Al3Ni2Ru3Ti2(1 1 0) surface (No. 99), 4.3 Å thick by r2SCAN+rVV10 → density of states within about 0.2 eV of the Fermi level 0.694 states/eV per atom
TlBeCl3 (No. 12) by PET-OMat-S (machine-learned potential) (remark: without LO-TO splitting) → highest zone-center phonon 606 cm-1
IrMoZrHf(1 1 0) surface (No. 216), 4.6 Å thick by hybrid DFT (HSE06) → computed band gap 0.0 eV
Cu2Ni3Co(1 1 0) surface (No. 99), 7.0 Å thick by hybrid DFT (HSE06) (remark: doubtful: it includes the strain energy of another functional's geometry) → surface energy 1.3 J/m2